Computed values

| crystal | system | functional | remark | result |
|---|---|---|---|---|
| gallium-doped ZrO2 in the polar Pca2_1 phase, Ga on 6.25% of cation sites with compensating V_O on 1.56% of O sites | (001) film with εxx = εyy = +2% in the film plane, one Zr30Ga2O63 SQS supercell, homogeneous reversal via space group Pbcm, O atoms traversing the cation planes | DFT (LDA) | not checked against measurements | ferroelectric switching energy barrier 133.1 meV per formula unit; energy difference between the reversed and initial states at fixed dopant positions 7.9 meV per formula unit; spontaneous polarization Ps (half the switched charge along c) 72.1 μC/cm² |
| non-polar orthorhombic (Pbcn) Hf0.5Zr0.5O2 with Sc on 3.12% of the cation sites and F on 1.56% of the anion sites | stress-free, one quasi-random Zr16Hf15ScO63F cell | DFT (r2SCAN) | not checked against measurements | relative energy with respect to the ferroelectric Pca2_1 phase 50.9 meV per formula unit |